DFT results

compound  case  functional  remark  result
Si2Cl6–MoSi2(110) adsorption system (tetragonal substrate, molybdenum/silicon surface termination)  -  r2SCAN+rVV10//rev-vdW-DF2  the same calculation in rev-vdW-DF2 missed its lab check  chemisorption or physisorption energy (negative if bound) -1.96 eV; formation energy E_f with respect to gaseous HCl, SiH4 and H2 -6.88 eV
N2H4 adsorbed on Ru(0001) precovered with 5.9 Cl per nm²  1.02 nm² cell  optB88-vdW//rev-vdW-DF2  the same calculation in rev-vdW-DF2 missed its lab check on clean surfaces  chemisorption or physisorption energy (negative if bound) -1.90 eV; shift in adsorption energy vs. the clean surface (positive if weaker) -0.23 eV
WF6 adsorbed on zinc-blende ZnS(110), with one H2S for each top Zn, a third of them split into SH and H  coverage 0.82 per nm², intact  rev-vdW-DF2//r2SCAN+rVV10  not checked against measurements  E_slab+ads − E_slab − E_ads,free -0.28 eV
acetic acid adsorbed on GaN(10-10), with one OH on each top Ga and one H on each top N  coverage 1.01 per nm², intact  ωB97M-V//r2SCAN+rVV10  not checked against measurements  E_slab+ads − E_slab − E_ads,free -0.94 eV
AlF2I on Al-terminated D0₂₃-ZrAl3(110)  -  r2SCAN+rVV10//rev-vdW-DF2  the same calculation in rev-vdW-DF2 missed its lab check  chemisorption or physisorption energy (negative if bound) -2.65 eV; formation energy relative to Al(s), HF(g), HI(g) and H2(g) -6.12 eV
HF adsorbed on Al-terminated RuAl(100) precovered with 14.9 F per nm²  1.07 nm² cell  RPBE//rev-vdW-DF2  the same calculation in rev-vdW-DF2 missed its lab check on clean surfaces; the surface itself rearranges  chemisorption or physisorption energy (negative if bound) -0.17 eV
XeF2/α-cristobalite SiO2(101) with 4.9 F nm⁻²  coverage 0.61 per nm², intact  r2SCAN+rVV10  not checked against measurements  E_slab+ads − E_slab − E_ads,free -0.38 eV
CoCp2 adsorbed on Co/Si-terminated CoSi(100) precovered with 6.4 Cl per nm²  1.56 nm² cell  optB88-vdW//rev-vdW-DF2  the same calculation in rev-vdW-DF2 missed its lab check on clean surfaces; includes a transfer of charge that depends on the cell, and is probably overstated  chemisorption or physisorption energy (negative if bound) -2.36 eV
WCl5* on bixbyite In2O3(111) fluorinated with 3.4 bridging F per nm²  coverage 0.56 per nm², intact  r2SCAN+rVV10  not checked against measurements; partly dissociated, with a bond stretched by over 18%; the gap nearly closes, so it's sensitive to the cell and method; a bond of the surface opens  E_slab+ads − E_slab − E_ads,free -3.19 eV
SiH3N(CH3)2 adsorbed on Si-terminated NbSi2(10-12) precovered with 7.8 CH3 per nm²  1.53 nm² cell  r2SCAN+rVV10//rev-vdW-DF2  the same calculation in rev-vdW-DF2 missed its lab check on clean surfaces; the surface itself rearranges; may include a further rebuilding of the surface  chemisorption or physisorption energy (negative if bound) -0.37 eV
SiH(NMe2)3 adsorbed on bare MgO(100)  coverage 0.71 per nm², intact  ωB97M-V//r2SCAN+rVV10  not checked against measurements  E_slab+ads − E_slab − E_ads,free -0.99 eV
Ni(iPr-dad)2 adsorbed on Ni/Si-terminated NiSi(111) precovered with 7.8 Ni per nm²  1.54 nm² cell, iPr-dad: 1,4-diisopropyl-1,4-diazabutadiene  rev-vdW-DF2  this method missed its lab check on clean surfaces  chemisorption or physisorption energy (negative if bound) -2.96 eV